At the GGA-PBEsol level, monoclinic AuCuPd (No. 13) (superlattice period 2 + 2) shows an average nearest-neighbor distance around Pd (CN = 12) of 2.740 angstrom and an average nearest-neighbor distance around Cu (CN = 12) of 2.712 angstrom.